Calculated properties

* the reaction CH3OH* → CH2OH* + H* on Mo(110) precovered with 6.2 I per nm², 1.12 nm² cell: r2SCAN+rVV10//rev-vdW-DF2 (remark: the same calculation in rev-vdW-DF2 missed its lab check on clean surfaces' barriers) reaction barrier measured from the adsorbed reactant 1.13 eV, E_a,rev (from separately adsorbed products) 1.09 eV, E_TS − E(gas-phase reactant) 0.52 eV, coverage-induced shift of the transition-state energy from its clean-surface value, both relative to the gas phase 0.77 eV
* monoclinic hafnium oxide (P2₁/c), Al at the Hf position paired with Lu at the Hf position (Al_Hf–Lu_Hf), charge -1, spin 1/2, about C1 symmetry, nucleus: O with 3 Hf at 2.04 to 2.13 Å, 4.92 Å from the atom with the most spin: r2SCAN on HSE06 geometries (remark: this charge is never the stable one; the sign means little, as η is near 1) oxygen-17 quadrupole coupling constant (QCC) -0.48 MHz
* amorphous In-Ga-Zn oxide (In:Ga:Zn = 2:3:1), Ga atom (bonded to 4 O; 2.68 Å from the defect) at interstitial H (charge -1; as H on metal; nearest metals In at 1.8 Å, In at 2.1 Å, Ga at 2.7 Å, Ga at 2.8 Å and In at 3.2 Å): DFT-r2SCAN (remark: not checked against measurements; a learned potential made the glass; the structure isn't a minimum in HSE06; usually not the lowest form at this charge; includes a lasting rearrangement of the glass; without the cell's charged background, about 0.2 eV higher per unit of positive charge; with the core hole its sign may differ) ΔE_B(Ga 1s, initial state) with respect to the pristine-film Ga average -0.15 eV, Ga 1s BE shift (initial state only, same atom, defective minus pristine) -0.15 eV
* H-covered AlN(0001)-2×2 with N adatoms, reaction B(C2H5)3(g) + H* → B(C2H5)2* + C2H6(g) (exchange with a surface group; the molecule's C atom bonds to the surface group's H atom, and the rest of the molecule stays on the surface) at a surface N adatom, 1.00 nm² cell: r2SCAN+rVV10 Δμ_⊥ per cell after the step vs. the surface before it (positive outward, any gas product removed) -0.07 e Å